1. TiAg5 (#123): TM density of electronic states g(E) within roughly 0.2 eV on either side of the Fermi level 0.558 states/eV per atom, spin polarisation near the Fermi level 5.22 %, largest on-site spin moment 0.793 μB
2. RuCo2Ni2 (#12): r2SCAN meta-GGA density of electronic states g(E) within roughly 0.2 eV on either side of the Fermi level 1.034 states/eV per atom, spin polarisation near the Fermi level -49.15 %, largest on-site spin moment 1.945 μB
3. MnFe (#123): DFT-LDA (remark: doubtful) density of electronic states g(E) within roughly 0.2 eV on either side of the Fermi level 1.513 states/eV per atom, ⟨v_F⟩ 3.232 10⁵ m/s
4. SrCrO2 (#123): r2SCAN meta-GGA (remark: not the ground state) density of electronic states g(E) within roughly 0.2 eV on either side of the Fermi level 0.220 states/eV per atom, ⟨v_F⟩ 1.438 10⁵ m/s, spin polarisation near the Fermi level 83.46 %, largest on-site spin moment 3.507 μB
5. MoCr4Al (#216): HSE06 hybrid DFT density of electronic states g(E) within roughly 0.2 eV on either side of the Fermi level 0.394 states/eV per atom, arithmetic mean of the Voigt and Reuss shear moduli 109.3 GPa, polycrystalline Young's modulus (Hill) 287.1 GPa, elastic constant C11 369.6 GPa, elastic constant C12 199.4 GPa, elastic constant C44 129.3 GPa
6. WGe2 (#70), same cell size and shape as TiGe2: DFT-LDA density of electronic states g(E) within roughly 0.2 eV on either side of the Fermi level 0.425 states/eV per atom
7. W2N3I3 (#6): LDA+U (remark: doubtful) density of electronic states g(E) within roughly 0.2 eV on either side of the Fermi level 0.463 states/eV per atom
8. Mo3CoPt2Ni2 (#47), same cell size and shape as Fe3CoPt2Ni2: DFT (PBEsol) density of electronic states g(E) within roughly 0.2 eV on either side of the Fermi level 0.961 states/eV per atom
9. Ti2Pt3Ni3 (Pmmm), +1% uniaxial strain along [010], other dimensions held: r2SCAN meta-GGA (remark: doubtful: the average over energy may be far from the value at the Fermi level itself, and can even change the other way) density of electronic states g(E) within roughly 0.2 eV on either side of the Fermi level 0.300 states/eV per atom
10. LiAuBi2Se4 (P2/m): DFT (PBEsol) density of electronic states g(E) within roughly 0.2 eV on either side of the Fermi level 0.126 states/eV per atom
11. Ba3Ge2Si2 (#71), at 3 gigapascals: DFT-LDA density of electronic states g(E) within roughly 0.2 eV on either side of the Fermi level 0.568 states/eV per atom
12. In2AlAs2Sb (#164): optB88-vdW density of electronic states g(E) within roughly 0.2 eV on either side of the Fermi level 0.518 states/eV per atom
13. IrPtSi2 (#26): HISS density of electronic states g(E) within roughly 0.2 eV on either side of the Fermi level 0.096 states/eV per atom
14. ScWCr (Imma): r2SCAN meta-GGA density of electronic states g(E) within roughly 0.2 eV on either side of the Fermi level 1.185 states/eV per atom
15. Sc4CoCu3 (#123): DFT-LDA density of electronic states g(E) within roughly 0.2 eV on either side of the Fermi level 0.800 states/eV per atom, arithmetic mean of the Voigt and Reuss shear moduli 43.61 GPa, polycrystalline Young's modulus (Hill) 116.2 GPa, elastic constant C11 162.5 GPa, elastic constant C12 92.79 GPa, elastic constant C13 92.18 GPa
16. Pt4In3Al (I4/mmm): r2SCAN meta-GGA density of electronic states g(E) within roughly 0.2 eV on either side of the Fermi level 0.332 states/eV per atom